Compound & Symmetry & System & Functional & Remark & Result \\
\hline
amorphous SiO$_{2}$ surface with an OH density of 4.1 nm⁻² & - & tetrakis(dimethylamido)hafnium adsorbed on a full inhibitor layer of 1,3-dimethylimidazol-2-ylidene (bound by IMe + H* → C5H9N2*; 0.7 per nm²), 1.45 nm² surface unit cell & r2SCAN+rVV10 & not checked against measurements; includes a rearrangement of the surface; one patch of a glass that a learned potential made; the slab has a lower form & energy change on adsorption of the intact molecule (negative if bound) -1.41 eV \\
H$_{2}$O(a) + Cl(a) → HCl(a) + OH(a) step at the silicon-terminated (011) plane of the MnP-type phase of RhSi (indexed with b < a < c) & - & - & rev-vdW-DF2 & not checked against measurements & ΔE$_{rxn}$ (species adsorbed separately) 0.45 eV \\
the gas-phase reaction Ge(NEt2)2 → GeH(NEt2) + EtN=CHMe & - & - & ωB97M(2)//PBE0-D3(BJ) & not checked against measurements & enthalpy of reaction at 298 K 115.1 kJ/mol \\
Sn(NMe2)4 adsorbed on W(110), with half a layer of O in threefold hollows (2×1) & - & molecular adsorbate, areal density 0.88 nm⁻² & rev-vdW-DF2 & not checked against measurements; at best metastable, as a reacted form is lower in r2SCAN+rVV10 & energy of adsorption, negative when adsorption is favorable -2.18 eV \\
reaction Mo(CH2CHCH2)Cp(CO)2* → Mo(CH2CHCH2)Cp(CO)* + CO* on Mo(110) precovered with 11.4 H per nm² & - & 1.75 nm² surface supercell & harmonic transition-state theory on RPBE//rev-vdW-DF2 & an adsorbed state may be short-lived; no saddle, as the path falls straight to the products; may be too fast, as any rise to the separated fragments isn't counted & lg(k$_{fwd}$/s⁻¹) at 200 °C 13.0; lg(k$_{fwd}$/s⁻¹) at 300 °C 13.1; lg(k$_{fwd}$/s⁻¹) at 400 °C 13.1 \\
zinc(II) selenide & - & T = 300 K, BTE-RTA & HSE06 (partly with r2SCAN force constants) + Boltzmann transport (3- and 4-phonon and isotope scattering) & - & frequency below which phonons contribute 10% of κ$_{L}$ 0.46 THz; frequency below which phonons contribute 50% of κ$_{L}$ 1.5 THz; frequency below which phonons contribute 90% of κ$_{L}$ 3.1 THz \\
a-InGaZnO$_{4}$ at a low density of 5.24 g/cm³ & - & Zn atom (bonded to 4 O at 1.90 to 2.08 Å), no defects, quench #7 & HSE06 on r2SCAN geometries & such values missed their lab check; a learned potential made the glass; the sign means little, as η is near 1 & ⁶⁷Zn C_Q -20.7 MHz \\
4H-SiC & P63mc & As on Si's site next to O on C's site, 4H polytype, charge +2, spin 1/2, on the hexagonal site of C and the quasi-cubic site of Si, about Cs symmetry, nucleus: C with 4 Si at 1.87 to 1.89 Å, 4.64 Å from the atom with the most spin & PBEsol on HSE06 geometries & - & ¹³C isotropic hyperfine parameter a$_{iso}$ 11.9 MHz; b(¹³C) (where A∥ = a + 2b) 2.69 MHz; spin density integrated over the atom's Voronoi cell 0.026 electrons \\
acetylacetonate release Zn(C$_{2}$H$_{5}$)(acac)* → Zn(C$_{2}$H$_{5}$)* + acac* on nickel (111) & - & acac: acetylacetonate & rev-vdW-DF2 & this method puts whole depositions too far uphill & ΔE$_{rxn}$ (species adsorbed separately) -0.14 eV \\
alpha-AlF3 & R-3c & interstitial Ti & HSE06 hybrid DFT & a lower state may be missing; this method missed its lab check on levels & FWHM at 300 K of the luminescence from electron capture by a centre of charge +3 0.85 eV \\
dissociative electron attachment to gas-phase Ti(SiH$_{3}$)$_{4}$ forming SiH$_{3}$⁻ and Ti(SiH$_{3}$)$_{3}$ & - & - & B2GP-PLYP-D3(BJ)//ωB97X-D3(BJ) & not checked against measurements & 0 K thermochemical limit for the reaction 0.71 eV \\
Ru atom inserted into amorphous Nb$_{2}$O$_{5}$ & - & lowest-energy site per supercell, averaged over supercells & DD-PBE0 on r2SCAN geometries & not checked against measurements; a learned potential made the glass & E(4+/3+) - E$_{VBM}$ 2.18 eV; E(3+/2+) - E$_{VBM}$ 2.58 eV \\
β-Si$_{3}$N$_{4}$(0001) covered with NH$_{2}$ (6.0 nm⁻²) and NH (6.0 nm⁻²) & - & band of the Si-N stretch of NH2 bonded to Si (mixed with the motion of the slab's own bonds; 3 modes per cell) at the reacting site before the step N-H* + Hf(NMe2)4 → N-Hf(NMe2)3* + HNMe2, 1.5 nm² supercell & GGA-PBEsol & - & mean bond length ⟨r⟩ of the stretching bonds 1.732 Å \\
gas-phase dissociative electron attachment e⁻ + TiCp(OH) → TiCp + OH⁻ & - & - & PBE0-D3(BJ)//ωB97X-D3(BJ) & not checked against measurements; a ground state's spin is unsure & 0 K thermochemical limit for the reaction 3.78 eV \\
perovskite SrTiO3 with 3 Ba for Sr in 4 formula units & - & lowest arrangement found, (111) film at +2% biaxial strain, space group Pm & r2SCAN+rVV10 & not checked against measurements; for one orientation of the dopants & maximum displacement of oxygen atoms from their ideal sites 0.05 Å \\
bare Ru(0001) & - & reaction [C5H6O2]H* + Ti(NMe2)4 → [C5H6O2]Ti(NMe2)3* + HNMe2 (Ti(NMe2)4 = tetrakis(dimethylamido)titanium) at a full inhibitor layer of acetylacetone (enol) (bound by Hacac → C5H7O2* + ½ H2; 2.5 per nm²), 1.57 nm² cell & rev-vdW-DF2//r2SCAN+rVV10 & not checked against measurements & transition-state energy relative to the separated reactants -0.13 eV; barrier height measured from the adsorbed state 0.65 eV; energy change of reaction from isolated reactants to adsorbed products -0.67 eV; ΔE$_{rxn}$ (separated reactants → separated products) -0.36 eV \\